Calculated properties

SiO2 [P2_1, no. 4] | r²SCAN | shortest interatomic distance: 1.603 Å
InGaAl2N4 [Cm, no. 8] | PBEsol | shortest interatomic distance: 1.872 Å
RuNiSi2 [P2_1, no. 4] | r²SCAN | shortest interatomic distance: 2.347 Å
In2Al2PAs3 [Cm] | PBEsol | shortest interatomic distance: 2.416 Å
Cr2VTe4 [C2/m, no. 12] | PBE | shortest interatomic distance: 2.718 Å
SiGe2N4 [P2_1/m, no. 11] | PBEsol | shortest interatomic distance: 1.730 Å
AlCu [C2/m, no. 12] | PBE | shortest interatomic distance: 2.554 Å
InGaAl2Sb4 [Cm, no. 8] | PBEsol | shortest interatomic distance: 2.631 Å
Ni3In2Sb2 [Cm, no. 8] | PBE | shortest interatomic distance: 2.515 Å
wilkmanite (Ni3Se4) [C2/m, no. 12] | PBEsol | shortest interatomic distance: 2.364 Å
Pt2SSe2Te [Cm, no. 8] | PBEsol | shortest interatomic distance: 2.415 Å
beta-Mg2P2O7 | PBEsol | shortest interatomic distance: 1.531 Å
MgCd2SeTe2 [Cm] | r²SCAN | shortest interatomic distance: 2.562 Å
BaLa2HfO6 [P2_1/c, no. 14] | PBEsol | shortest interatomic distance: 2.055 Å
HT-clinoenstatite MgSiO3 | PBEsol | shortest interatomic distance: 1.602 Å
FeCo3 [C2/c, no. 15] | PBEsol | shortest interatomic distance: 2.433 Å
B2NAs [C2/m, no. 12] | PBEsol | shortest interatomic distance: 1.442 Å
In6P3Sb2As [Cm, no. 8] | PBEsol | shortest interatomic distance: 2.545 Å
WTiO4 [P2/c, no. 13] | PBE | shortest interatomic distance: 1.922 Å
Mg4ZnS5 [C2/m, no. 12] | PBE | shortest interatomic distance: 2.573 Å
PtPdSe4 [P21/c] | PBEsol | shortest interatomic distance: 2.413 Å
Ag3SnP7 [P21/m] | PBEsol | shortest interatomic distance: 2.187 Å
Nb2CN [C2/m] | PBE | shortest interatomic distance: 2.189 Å
Hf2CN [C2/m] | PBE | shortest interatomic distance: 2.278 Å